DFT results

Task: estimate the r2SCAN result for Ba2Ag5In3 (No. 72).
Answer: average QTAIM charge of Ba 1.30 e, average QTAIM charge of Ag -0.52 e and average QTAIM charge of In 0.01 e

Q: What does r²SCAN + SOC give for BaGaThN3 (No. 11)?
A: The spin splitting of the valence band is 0.00 meV, the linear spin-splitting coefficient for holes is 0.00 eV Å, the conduction-electron spin splitting is 0.00 meV and the conduction-band spin-splitting coefficient α is 0.00 eV Å.

Q: What does r2SCAN give for Rb4MgF6 (No. 167)?
A: The in-plane (ab) electron effective mass is 0.56 mₑ and the electron effective mass along c is 0.57 mₑ.

Q: What does r2SCAN give for Fe2Ni8Cu (C2/m)?
A: The minimum Fe–Ni interatomic distance is 2.44 Å, the minimum Ni–Ni interatomic distance is 2.44 Å and the minimum Ni–Cu interatomic distance is 2.48 Å.